1. cubic Sr3Ta4O12 (space group Im-3, no. 204), (310) face, top layer 2 O, then 2 O and Sr2Ta2O2: DFT (r2SCAN) work function 3.08 eV